Within GGA-PBEsol, the point defect Zn_Ga (next to 8 Ga and 4 Mn) in Ga3Mn2 (P4/m) (on 1 of 18 sublattice sites) is found to have a substitution energy E_sub of -0.08 eV.
Within HSE, an AgYS2(1 0 0) slab (P2/m) (6.5-Å-thick slab) is found to have a surface energy of 0.33 J m-2.
Within MACE-MPA-0 (machine-learned potential), the point defect C_O in Zr2O (P-3m1) (on 1 of 9 sublattice sites) is found to have a substitution energy E_sub of 3.04 eV.
Within GGA-PBEsol, a sheet of Al6Te5Se (remark: doubtful) is found to have an ionization potential (IP) of 4.99 eV.
Pt substituting for Na in NaAg2BiBr6 (R3) (1 in 4) was studied in DD-r2SCANH (remark: doubtful), where its net magnetic moment of the simulation cell (spin only) equals 1 Bohr magnetons.
The point defect V_F⁰ (site 6 of 6) in a sheet of Ta2MnF12 (supercell of 30 atoms) was studied in optB88-vdW, where its ionization potential (IP) equals 5.41 eV.
The (010) surface of Zr2Co2Al (Immm) (15.6 Å film) was studied in DFT-LDA, where its WF equals 4.46 eV.
RhMgRbCl6 (P312) was studied in TM (remark: doubtful), where its average electron effective mass equals 5.80 m0.
Within r²SCAN, the point defect Ga_Zn (site 1 of 3) in Zn5Pd4Rh (P4/mmm) (on 1 of 20 sublattice sites) is found to have a unit-cell edge length a of 3.057 Å, a lattice parameter c of 14.77 Å, a mean dopant–neighbour distance over the 8 closest atoms of 2.605 Å and a volumetric strain based on volume per atom of 0.224 %.
Within PET-OMat-S (machine-learned potential), Zn3HgS3Se (P3m1) is found to have a C44 of 22.75 GPa and a Poisson's ratio (Voigt–Reuss–Hill average) of 0.311.
Within GGA-PBEsol, the point defect V_P⁰ (site 3 of 4) in In7P4Sb3 (P1) (28 atoms per supercell, pure elements as reference) is found to have an energy of formation of 2.06 eV.
ZrTi5NbBi (Amm2) was studied in PET-OMat-S (machine-learned potential) (remark: doubtful: the cell and its end members may not have kept one structure), where its mixing enthalpy with respect to Amm2 Ti6NbBi and Amm2 Zr6NbBi equals -0.872 meV atom⁻¹.
A neutral Al vacancy in Zr2V3Al (R-3m) (24-atom cell, from the pure elements) was studied in PBEsol+SOC, where its energy of formation equals 3.73 eV.
a Ni4Cr(1 1 0) slab (I4/m) (11.7-Å-thick slab) was studied in r²SCAN, where its surface energy equals 2.91 J m-2.
Within GGA-PBEsol, a Zn2Be2MgS5(11-20) slab (R3m) (7.3-Å-thick slab) is found to have an ionization potential (IP) of 6.21 eV.
an In2Cu3(0001) slab (P-3m1) (10.8-Å-thick slab) was studied in r²SCAN, where its surface energy equals 1.02 J m-2.
The point defect Cu_Ir in IrRuMo3W3 (R3) (on 1 of 4 sublattice sites) was studied in HSE (remark: doubtful: it includes the strain energy of another functional's geometry), where its substitution energy E_sub equals 1.42 eV.
an Al2AgSrSi(0 1 0) slab (Imm2) (10.9-Å-thick slab) was studied in r²SCAN, where its DOS near EF (about ±0.2 eV) equals 0.347 states/eV per atom.
Within r²SCAN, the point defect Be_Ge in β-NaFeO2-type ZnGeN2 (on 1 of 8 sublattice sites) is found to have a unit-cell edge length a of 5.410 Å, a b-axis length of 6.366 Å, a lattice parameter c of 5.168 Å, a mean dopant–neighbour distance over the 4 closest atoms of 1.782 Å and a volumetric strain based on volume per atom of -1.957 %.
Within GGA-PBEsol, the point defect V_Ni⁰ in Bi2NiO6 (Pnnm) (supercell of 36 atoms) is found to have a DOS near EF (about ±0.4 eV) of 0.262 states/eV per atom.
Sr3BaS4 (P4/mmm) was studied in BEEF-vdW, where its direction-averaged hole mass mh (harmonic mean) equals 0.584 m0.
Within r2SCAN+D3(BJ)-ATM, the point defect Ti_Ta (next to 7 Mo and 7 Ta) in Mo2Ta3 (R-3m) (on 1 of 21 sublattice sites) is found to have a substitution energy E_sub of 0.19 eV.
A neutral He interstitial in LaAgOSe (P4/nmm) (32-atom cell) was studied in r²SCAN, where its largest displacement magnitude among host-lattice atoms equals 0.140 Å.
Within GGA-PBEsol, a neutral Te vacancy (6-fold site) in La4Te7 (Cmm2) (33-atom cell, La-rich) (remark: doubtful: it relaxed to a cell whose proportions differ from the given one's by over 8%) is found to have an energy of formation of -0.81 eV.
SrAsF (Cmcm) was studied in GGA-PBEsol (remark: doubtful: it relaxed to a cell whose proportions differ from the given one's by over 8%), where its DOS near EF (about ±0.4 eV) equals 0.161 states/eV per atom.
SrPd4In6 (I-42m) was studied in r2SCAN+D3(BJ)-ATM, where its ΔEf equals -0.58 eV/atom.
The point defect Br_I in SrHOI (C2/m) (25% Br substitution) was studied in HSE, where its computed maximum bandgap in the neighbourhood of the Fermi energy equals 4.975 eV and its computed E_gap (HOMO-LUMO) equals 4.975 eV.
Within PET-OMAD-S (machine-learned potential), ZnSiSbAs (I212121) is found to have a volume of 24.1 Å³ per atom.
A neutral Zr-on-Nb antisite (site 1 of 2) in ZrNb3C4 (R-3m) (32-atom cell) was studied in AM05, where its DOS near EF (about ±0.4 eV) equals 0.329 states/eV per atom.
Within GGA-PBEsol, SnInCu (R-3m) is found to have a B0 of 73 GPa.
a Zn2HgS3(11-20) slab (R3m) (7.8-Å-thick slab) was studied in HSE, where its surface energy equals 0.27 J m-2.
A neutral N vacancy in Y4CNSe2 (P2/m) (32-atom cell) was studied in r²SCAN, where its DOS near EF (about ±0.4 eV) equals 0.290 states/eV per atom.